Computed values

interstitial H in non-crystalline InGaZnO4, one H–Zn bond (1.72 Å) and one H–In bond (2.13 Å), first O neighbour of H at 2.17 Å, defect in the 0 charge state / r2SCAN meta-GGA (remark: a learned potential made the glass) / Bader charge of the hydrogen atom -0.19 e
an O vacancy holding one H in amorphous In-Ga oxide (In:Ga = 1:2), charge 0, with H bonded to In at 1.93 Å, In at 2.03 Å, and 2.77 Å from the nearest O / r2SCAN meta-GGA (remark: a learned potential made the glass) / Bader charge of the hydrogen atom -0.44 e
V_OH defect (one H inside an O vacancy) in a-In-Ga-Zn-O with In:Ga:Zn = 1:1:2, Zn–H–Zn bridge in charge state 0, bonds of 1.67 and 1.68 Å, min. H···O separation 2.91 Å / r2SCAN meta-GGA (remark: a learned potential made the glass) / Bader charge of the hydrogen atom -0.43 e
vanadium aluminum carbide (space group No. 194), one H atom captured by the Al monovacancy, H coordinated by 3 V / r2SCAN meta-GGA / net Bader charge of hydrogen -0.53 e / H Bader volume 6.3 Å3
iridium (space group No. 225), hydrogen interstitial, H at its preferred site, with 6 Ir in its coordination shell / r2SCAN meta-GGA / net Bader charge of hydrogen 0.01 e / H Bader volume 2.0 Å3
V_OH defect (one H inside an O vacancy) in a-In-Ga-Zn-O with In:Ga:Zn = 3:1:1, In–H–In bridge in charge state 0, bonds of 1.79 and 2.29 Å, min. H···O separation 2.71 Å / r2SCAN meta-GGA (remark: a learned potential made the glass) / Bader charge of the hydrogen atom -0.45 e
tungsten (space group No. 223), H_i diffusion, highest saddle point along the three-dimensional migration path, H with 3 W in its first coordination shell / r2SCAN meta-GGA / net Bader charge of hydrogen -0.54 e / H Bader volume 3.4 Å3
an O vacancy holding one H in amorphous In-Ga-Zn oxide (In:Ga:Zn = 2:3:1), charge 0, with H bonded to Ga at 1.54 Å, and 2.24 Å from the nearest O / r2SCAN meta-GGA (remark: a learned potential made the glass) / Bader charge of the hydrogen atom -0.41 e